Computed values

crystal  symmetry  case  theory  magnetic moment [μB per atom]
NiPt₂Fe  P4/mmm, no. 123  [100]–[001] shear strain: +2.25%  DFT (PBE)  1.19